Simulation summary

amorphous In-Ga oxide (In:Ga = 1:5), Ga atom (bonded to 5 O; to 4 O without the defect; 3.73 Å from the defect) at interstitial H (charge +1; as a hydroxyl; nearest metals Ga at 2.3 Å, Ga at 2.6 Å, Ga at 2.8 Å, Ga at 2.8 Å and Ga at 2.8 Å); LAK on r²SCAN geometries (remark: such values missed their lab check; a learned potential made the glass; the sign means little, as η is near 1); gallium-71 quadrupolar coupling C_Q -15.7 MHz
amorphous Ga-Zn oxide (Ga:Zn = 5:1), Ga atom (bonded to 5 O; 3.41 Å from the defect) at an O vacancy (charge 0; the missing O was bonded to 3 Ga; nearest metals Ga at 1.5 Å, Ga at 1.6 Å, Ga at 2.3 Å, Ga at 3.4 Å and Ga at 3.4 Å); LAK on r²SCAN geometries (remark: such values missed their lab check; a learned potential made the glass); gallium-71 quadrupolar coupling C_Q 4.3 MHz